{"compound": "the reaction Si2Cl6* → 2 SiCl3* on Si-terminated CoSi2(111) precovered with 8.1 Cl per nm²", "system": "1.12 nm² cell", "method": "RPBE//rev-vdW-DF2", "remark": "the surface itself rearranges; the barrier may be too high, as the path starts above the reactants' lowest state; the layer rearranges into a higher form than its reference, and a lower one may exist; only an estimate, as no saddle converged; further bonds break past the saddle; the reactant is unbound in this method, so this means little", "activation energy from the adsorbed reactant [eV]": 8.51}
{"compound": "dissociation of adsorbed MoCl5 into adsorbed MoCl4 and Cl on CO-precovered Mo(110) (5.3 CO per nm²)", "system": "slab cell with a surface area of 1.12 nm²", "method": "RPBE//rev-vdW-DF2", "remark": "an adsorbed state may be short-lived; it may split as it lands", "activation energy from the adsorbed reactant [eV]": 0.24}
{"compound": "reaction HfHCpCl2* → HfHCl2* + (Cp)* on Hf/N-terminated HfN(100)", "method": "r2SCAN+rVV10//rev-vdW-DF2", "remark": "the same calculation in rev-vdW-DF2 missed its lab check; DFT didn't follow the whole path", "activation energy from the adsorbed reactant [eV]": 1.47}
{"compound": "the reaction CH4* → CH3* + H* on Ir(211) precovered with 8.2 CH3 per nm²", "system": "1.09 nm² cell", "method": "rev-vdW-DF2", "remark": "this method missed its lab check on clean surfaces' barriers; the barrier may be too high, as the path starts above the reactants' lowest state", "activation energy from the adsorbed reactant [eV]": 1.31, "Ea of the reverse step, with the products adsorbed apart as the reference [eV]": 0.59, "transition-state energy relative to the gas-phase reactant [eV]": 1.17, "difference in gas-referenced transition-state energy between the covered and clean surfaces (covered − clean) [eV]": 1.16}
{"compound": "reaction N2H4* → 2 NH2* on Ru(10-15) precovered with 1.8 PhEt per nm²", "system": "1.69 nm² cell, PhEt: ethylbenzene", "method": "optB88-vdW//rev-vdW-DF2", "remark": "the same calculation in rev-vdW-DF2 missed its lab check on clean surfaces' barriers", "activation energy from the adsorbed reactant [eV]": 0.31, "Ea of the reverse step, with the products adsorbed apart as the reference [eV]": 2.96}
{"compound": "fragmentation of surface-bound RhH(PF3)4 into surface-bound RhH(PF3)3 and PF3 on the (111) face of rhodium initially covered by 1.9 PF3/nm²", "system": "slab cell with a surface area of 1.57 nm²", "method": "optB88-vdW//rev-vdW-DF2", "remark": "the same calculation in rev-vdW-DF2 missed its lab check on clean surfaces' barriers", "activation energy from the adsorbed reactant [eV]": 0.03, "transition-state energy relative to the gas-phase reactant [eV]": -2.01}
{"compound": "surface reaction Al(CH3)2Cl* → Al(CH3)2* + Cl* over η2-CuAl(001) (Al/Cu termination, b < c < a setting)", "method": "RPBE//rev-vdW-DF2", "activation energy from the adsorbed reactant [eV]": 0.47, "transition-state energy relative to the gas-phase reactant [eV]": -0.30}
{"compound": "splitting of chemisorbed CH3CCH3 into adsorbed CH3CCH2 and a hydrogen adatom on Al-terminated Ni2Al3(10-11)", "method": "optB88-vdW//rev-vdW-DF2", "remark": "the same calculation in rev-vdW-DF2 missed its lab check", "activation energy from the adsorbed reactant [eV]": 1.06}
{"compound": "Al(N(CH3)2)(Cp)_ads → Al(Cp)_ads + N(CH3)2_ads on RuAl(110) (Al/Ru termination, Cp = cyclopentadienyl)", "method": "rev-vdW-DF2", "remark": "this method missed its lab check; an adsorbate's ring lies on the surface, and has nearly left its metal; the saddle has no imaginary mode on a rigid slab; a much lower path may exist", "activation energy from the adsorbed reactant [eV]": 1.10}
{"compound": "reaction Al(N(CH3)2)(C2H5)2* → Al(N(CH3)2)(C2H5)* + C2H5* on Al-terminated D023-ZrAl3(110)", "method": "rev-vdW-DF2", "remark": "this method missed its lab check", "activation energy from the adsorbed reactant [eV]": 0.19, "transition-state energy relative to the gas-phase reactant [eV]": -1.95}
{"compound": "Ni(PF3)4* → Ni(PF3)3* + PF3* on CH3-precovered (3.9 nm⁻²) Ni/Si-terminated NiSi(111)", "system": "slab cell with a surface area of 1.54 nm²", "method": "optB88-vdW//rev-vdW-DF2", "remark": "the same calculation in rev-vdW-DF2 missed its lab check on clean surfaces' barriers; the barrier may be too high, as the path starts above the reactants' lowest state", "activation energy from the adsorbed reactant [eV]": 1.29, "transition-state energy relative to the gas-phase reactant [eV]": 0.56}
{"compound": "reaction SiCl* → Cl* + Si* on Si-terminated tetragonal WSi2(112) precovered with 12.1 O per nm²", "system": "slab cell with a surface area of 1.24 nm²", "method": "r2SCAN+rVV10//rev-vdW-DF2", "remark": "the same calculation in rev-vdW-DF2 missed its lab check on clean surfaces' barriers; the surface itself rearranges; the layer rearranges into a higher form than its reference, and a lower one may exist; an adsorbed state may be short-lived; the barrier may be far too high, as the path may not begin at the reactant's lowest pose; the saddle has no imaginary mode on a rigid slab; may include a further rebuilding of the surface", "activation energy from the adsorbed reactant [eV]": 0.75}